VRe [Pm-3m, cubic]
functional: r2SCAN meta-GGA
average Bader volume of V: 9.0 Å^3
average Bader volume of Re: 18.6 Å^3

Sr2PuRuO6 [P21/c]
functional: r2SCAN+U
average Sr Bader charge: 1.62 e
average Pu Bader charge: 2.34 e
average Ru Bader charge: 1.86 e
average O Bader charge: -1.24 e

La3RhPt [P21/m, monoclinic]
functional: r2SCAN meta-GGA
remark: metallic, and in good metals electrons carry most of the heat
K/μ: 3.25
speed of longitudinal sound waves: 3.17 km/s
shear wave velocity: 1.48 km/s
average sound velocity: 1.67 km/s
Debye temperature: 161 K
κL,min: 0.36 W/m·K

SrNi4B [P6/mmm, hexagonal]
functional: r2SCAN meta-GGA
nearest-neighbour bond length d(Ni–B): 2.02 Å
dNN(Ni–Ni): 2.50 Å
nearest-neighbour bond length d(Sr–Ni): 2.91 Å